Task: estimate the r2SCAN result for a (301)-oriented tetragonal Fe8Si surface (I4/mmm).
Answer: vacuum work function 4.77 eV

Q: What does vdW-DF-cx give for GeSbTe3 (R3m)?
A: The calculated density is 6.59 g/cm3, the formation energy with respect to competing phases is 23 meV atom⁻¹ and the DOS at E_F is 0.57 per eV per atom.

Task: estimate the r2SCAN+rVV10 result for a (0001)-oriented alpha-Bi2Mg3 surface.
Answer: VBM depth below vacuum 4.00 eV

Task: estimate the HSE06 result for Sr2Sb2O7 weberite (carriers: electrons) (remark: or more).
Answer: minimum vertical separation between the two lowest conduction bands near the CBM (HSE06) 3 eV